First-principles data

Calculations on the thermal Ru ALD recipe on Ru(0001) with a Ru(C6H6)(CHD) dose, then a dose of O2, then one of CH3OH (doses: 10 Pa for 2 s then 100 Pa for 10 s then 100 Pa for 10 s, with 5 s purges, chd: 1,3-cyclohexadiene) with a mean-field microkinetic model on optB88-vdW//rev-vdW-DF2 (worse than guessing on published processes) (remark: this model missed its lab check; the model has no sink for the precursor's carbon, so any that stays limits growth; no growth of Ru, with solid RuO2 favoured; that may be false, as this functional puts deposition too far uphill) yield a net Ru GPC at 100 °C of 0.00 atoms/nm².